DFT results

When the (100) surface of CdSn4Se5 (space group I4/m) (9.3 Å film) is calculated with LDA, the ionization potential is 4.58 eV.
We ran LDA on a (110)-oriented film of Ni2LiSi (ca. 10 Å thick, outermost lithium exchanged for cadmium) and found that its work function is 4.62 eV.
We ran HSE on the (11-20) surface of Cu3AgTi2 (space group P3m1, no. 156) (d_slab = 4.0 Å) and found that its work function is 3.79 eV.
When the Sb_Sn defect (site 1 of 3) in Sn5Te6 (space group C2/m, no. 12) (1 in every 15 substituted) is calculated with HSEsol, the density of states within about 0.4 eV of the Fermi level is 0.428 states/eV per atom.
When a 2D sheet of AsS2 (space group C2, no. 5) (2-layer slab) is calculated with r²SCAN+D3(BJ), the hole mass (harmonic mean over directions) is 0.488 m_e.
When the Pb_Ga defect in AlGaLa (space group P63/mmc, no. 194) (1 in every 8 substituted) is calculated with HSE, the substitution energy is 0.33 eV.
When the neutral V_In defect in Sn2InY2 (space group P4/mbm, no. 127) (vs. pure elements, 30 atoms/cell) is calculated with HSE (remark: doubtful: it includes the strain energy of another functional's geometry), the defect formation energy is 0.34 eV.
When the (010) surface of InAuSr (space group Pnma, no. 62) (d_slab = 4.7 Å) is calculated with GGA-PBEsol, the density of states within about 0.2 eV of the Fermi level is 0.653 states/eV per atom.
When the Br_S defect (site 5 of 5) in HgSn2Pb2S5 (space group Cm, no. 8) (1 in every 15 substituted) is calculated with optPBE-vdW (remark: doubtful: it includes the strain energy of another functional's geometry), the substitution energy is -0.02 eV.
When the In_Ge defect in thortveitite-type Sc2Ge2O7 (space group C2/m, no. 12) (1 in every 6 substituted) is calculated with WC, the computed widest gap near the Fermi level is 3.353 eV and the computed gap between filled and empty levels is 0.425 eV.
When the neutral Vac_Mo defect (site 2 of 2) in VMo3Se8 (space group P-6m2, no. 187) (36-site supercell) is calculated with r²SCAN (remark: doubtful), the net spin moment of the cell is 5.348 μB.
When the (110) surface of CoMnVSi (space group F-43m, no. 216) (d_slab = 4.0 Å) is calculated with r²SCAN (remark: doubtful), the work function is 4.53 eV.
We ran HSE on the (100) surface of Sn2ZnLu (space group P4/nmm, no. 129) (d_slab = 4.3 Å) and found that its computed band gap is 0.00 eV.
When the Sn_Ge defect in CdY2Ge2 (space group P4/mbm, no. 127) (1 in every 12 substituted) is calculated with optPBE-vdW (remark: doubtful: it includes the strain energy of another functional's geometry), the substitution energy is 0.55 eV.
When Al4Ni2CoIr (space group R-3m, no. 166) is calculated with GGA-PBEsol, the density of states within about 0.4 eV of the Fermi level is 0.543 states/eV per atom, the spin polarisation near the Fermi level is -6.51 % and the largest spin moment on one atom is 0.369 μB.
We ran r²SCAN+SOC on TaNbMoP3 (space group Cm) and found that its density of states within about 0.2 eV of the Fermi level is 0.376 states/eV per atom.
We ran vdW-DF-cx on Cr2TaS6 (space group P-31m, no. 162) and found that its density of states within about 0.4 eV of the Fermi level is 0.450 states/eV per atom, its spin polarisation near the Fermi level is 76.06 % and its largest spin moment on one atom is 2.619 μB.
We ran r²SCAN-L on the P_Te defect (site 1 of 2) in Mo3NbSe6Te2 (space group P3m1, no. 156) (1 in every 8 substituted) (remark: doubtful: it includes the strain energy of another functional's geometry) and found that its substitution energy is 0.41 eV.
When the (10-11) surface of Pt3Te2 (space group R32, no. 155) (d_slab = 14.1 Å) is calculated with r²SCAN, the density of states within about 0.2 eV of the Fermi level is 0.389 states/eV per atom.
When a 2D sheet of Sb2S3 is calculated with sX-LDA, the electron affinity is 4.21 eV.
We ran LDA on Pb3TeSeBr2 (space group P-1, no. 2) (remark: doubtful: it includes the strain energy of another functional's geometry) and found that its energy of mixing from Pb3Te2Br2 and Pb3Se2Br2 in the C2/m structure is 8.117 meV/atom.
We ran r²SCAN on the (10-10) surface of Al3NiSc3Si2 (space group P-62m, no. 189) (d_slab = 17.0 Å) and found that its surface energy is 1.43 J/m².
When the (0001) surface of Bi3Au3Ba (space group P63/m, no. 176) (d_slab = 9.6 Å) is calculated with GGA-PBEsol, the surface energy is 0.59 J/m².
When Al2CoY (space group Cmcm, no. 63) is calculated with WC, the density of states within about 0.2 eV of the Fermi level is 0.776 states/eV per atom.
When a 2D sheet of VSe2H is calculated with TASK, the electron affinity is 4.17 eV.
We ran PET-OMAD-S (machine-learned potential) on VZrN2 (space group P3m1, no. 156) and found that its energy of formation is -1.51 eV per atom.
When Sr3GeO (space group Imma, no. 74) is calculated with HISS, the computed widest gap near the Fermi level is 0.859 eV and the computed gap between filled and empty levels is 0.859 eV.
We ran r²SCAN on AlZr4C3 (space group P63/mmc, no. 194) and found that its density of states within about 0.4 eV of the Fermi level is 0.235 states/eV per atom.
When a 2D sheet of WSTe (space group R3m, no. 160) (2-layer slab) is calculated with r²SCAN+D3(BJ) (remark: doubtful), the electron affinity is 3.07 eV.
We ran SevenNet-0 (machine-learned potential) on a neutral Ga vacancy in LaZn2GaGe (space group P4/nmm) (40-atom cell, from the pure elements) and found that its defect formation energy is 0.97 eV.
We ran r²SCAN on the Fe_Bi defect (3-fold site) in laitakarite (Bi4Se3) (25% Fe doping) (remark: doubtful: the moment doesn't fit the electron count, so bands are partly filled on this k-mesh) and found that its net spin moment of the cell is 3.102 μB and its largest spin moment on one atom is 3.184 μB.
We ran r²SCAN on the neutral V_Si defect in Cu5Si (space group P-62m, no. 189) (supercell size: 36 atoms, chemical potential limit: Si-rich) and found that its defect formation energy is 1.40 eV.